trigonal Cd4SSe2Te [P3m1, #156] by GLLB-SC => hole conductivity effective mass (directional harmonic mean) 0.282 m₀
hexagonal zinc telluride [P6_3mc, #186], +0.75% uniaxial strain along [11-20] by DFT (PBE) => hole conductivity effective mass (directional harmonic mean) 0.211 m₀, E_strain 0.251 meV/atom, applied uniaxial stress (σ > 0 for tension) 0.344 GPa; vs experiment: unstrained ZnTe (phase not stated): hole mass = 0.6 m_e (300 K, zincblende and wurtzite not distinguished)
LaAgTa2O7 [I-4m2], -3% uniaxial strain along [110] by r²SCAN+D3(BJ) (remark: doubtful) => hole conductivity effective mass (directional harmonic mean) 3.994 m₀
MgCdZn2S4 [P3m1], -0.75% uniaxial strain along [11-20] by DFT (PBE) => hole conductivity effective mass (directional harmonic mean) 0.533 m₀, E_strain 0.327 meV/atom, applied uniaxial stress (σ > 0 for tension) -0.512 GPa